{"compound": "TiS5", "space_group": "Cmcm", "system": "sheet, 1L", "method": "r2SCAN+D3(BJ)", "ΔE_f [eV/atom]": -0.70}
{"compound": "YLuO3", "space_group": "R3c", "method": "r2SCAN+D3(BJ)", "ΔE_f [eV/atom]": -3.88}